Computed values

At the HSE level, Br6 Li2 Se1 (R-3) shows a calculated min. direct gap of 3.23 eV.
According to HSE, Ag2 Rb1 S4 V1 (P2) has a calculated min. direct gap of 1.95 eV.
At the HSE level, TlIO4 (thallium(I) periodate) (I41/a) shows a calculated min. direct gap of 3.34 eV.
At the HSE level, LiBH4 (lithium tetrahydroborate) (P63mc) shows a calculated min. direct gap of 7.74 eV.
According to HSE, Au1 F4 Tl1 (P4/m) has a calculated min. direct gap of 2.70 eV.
According to HSE, B2O3 (boron trioxide) (Cc) has a calculated min. direct gap of 7.35 eV.
According to HSE, CaAlH5 (calcium aluminum pentahydride) (C2/c) has a calculated min. direct gap of 4.30 eV.
At the r²SCAN level, Sr(O2)2 (strontium superoxide) (I4/mcm) shows a calculated min. direct gap of 0.47 eV.